RuIrGeSi (P4mm) (-0.5% biaxial strain in the (001) plane) was studied in DFT (PBE), where its density of states within about 0.2 eV of the Fermi level equals 0.466 states/eV per atom, its mean Fermi velocity equals 5.073 10⁵ m/s, its energy relative to the unstrained cell equals 0.482 meV/atom and its mean in-plane stress, positive in tension equals -1.583 GPa.